DFT results

| Crystal | Space group | Functional | E_f [eV per atom] |
|---|---|---|---|
| monoclinic Sn6Au3Pt | P2_1/c, monoclinic | r2SCAN meta-GGA | -0.16 |
| tetragonal TaSiTe | P4/nmm, tetragonal | r²SCAN+rVV10 | -0.43 |
| monoclinic ScCuSe2 | P2/m, monoclinic | r2SCAN meta-GGA | -1.29 |
| monoclinic AlIn2MnSe6 | C2/c, monoclinic | r²SCAN+rVV10 | -0.71 |
| Ta2NbMo5 | I4/mmm | r2SCAN meta-GGA | -0.15 |
| KCe2Se3 | P63/mmc | r²SCAN+rVV10 | -2.04 |
| monoclinic Co3NiPbO8 | C2/m, monoclinic | r²SCAN+U | -1.07 |
| LuAlCO | P63mc | r2SCAN meta-GGA | -1.88 |
| La2Cu4Al3Sn | P-4m2 | r2SCAN meta-GGA | -0.42 |
| Cu5Zn4 | I4/mmm | r2SCAN meta-GGA | -0.08 |
| orthorhombic ReDyB4 | Pbam, orthorhombic | r2SCAN meta-GGA | -0.66 |
| monoclinic FeCuTlF6 | C2, monoclinic | r²SCAN+U | -2.23 |
| tetragonal K3OBr | P4/mbm, tetragonal | r²SCAN+rVV10 | -1.52 |
| orthorhombic PtMgO3 | Cmcm, orthorhombic | r2SCAN meta-GGA | -1.51 |
| tetragonal Ga3PtMg | I4mm, tetragonal | r2SCAN meta-GGA | -0.44 |
| monoclinic Ge2P2S6 | Pc, monoclinic | r²SCAN+rVV10 | -0.29 |